First-principles data

We ran rev-vdW-DF2//r2SCAN+rVV10 on the etch step (*O)2SiF2 + HF(g) → (*O)SiF3 + *OH (HF breaking the Si-O back bond; once the site has reacted with 1 HF) on (10-10) face of α-quartz SiO2 carrying 7.6 vicinal silanol groups per nm² (1.31 nm² cell) (remark: not checked against measurements) and found that its reactant adsorption energy (negative if bound) is -0.72 eV, its energy of the product state with respect to the non-interacting reactants is -0.31 eV and its product energy relative to the separated reactants at the best site found is -0.56 eV. We ran HSE06-D3(BJ)//r2SCAN+rVV10 on the ligand transfer F* + Ga(CH3)3 → CH3* + GaF(CH3)2, which hands CH3 to a top Al atom (originally bonded to 2 O and 2 F) on fluorinated α-Al2O3 (0001) surface with an F coverage of 10.2 nm⁻² (1.37 nm² cell) (remark: not checked against measurements; a ligand has nearly transferred in the adsorbed state; the starting site has a lower form) and found that its adsorption energy before reaction (negative if bound) is -1.02 eV. When the etch step (*N)2ZrF2 + HF(g) → (*N)ZrF3 + *NH (HF breaking the Zr-N back bond; once the site has reacted with 1 HF; Zr in place of the reacting Si atom; the site also has a dative bond to *NH; the site also has a dative bond to *NH2) on β-Si3N4(0001) surface with 6.0 NH2 groups and 6.0 NH groups per nm² (1.50 nm² cell) is calculated with HSE06-D3(BJ)//r2SCAN+rVV10 (remark: not checked against measurements), the reactant adsorption energy (negative if bound) is -0.76 eV and the energy of the product state with respect to the non-interacting reactants is -1.25 eV.